Simulation summary

Within r2SCAN+rVV10, the reaction NH3(g) → NH2* + H* (dissociative adsorption; NH2 goes to the In atom and H to the N atom) at two bonded surface atoms (bare In and bare N) on clean InN(11-20) surface (cell cross-section 1.40 nm² parallel to the surface) is found to have a d(N–In) at the TS (bond formed) of 2.18 angstrom, a d(H–N) at the TS (bond formed) of 1.31 angstrom, a TS bond length of the N–H bond that is cleaved of 1.34 angstrom and a lower bound on ν‡ (imaginary mode, absolute value) of 1414 cm⁻¹.

Within BEEF-vdW on rev-vdW-DF2 geometries, an ordered monolayer of the thiol C18H38S (R-SH → RS* + H*, R = octadecyl, H* on a surface anion) on bare β-Ga2O3(010) (Γ = 4.37 molecules nm⁻², 3/cell) (remark: not checked against measurements; the uncoated surface has a lower, rebuilt form) is found to have a per-molecule reaction energy ΔEr (from the uncoated surface and gaseous reactant, ΔEr < 0 favorable) of -2.79 eV.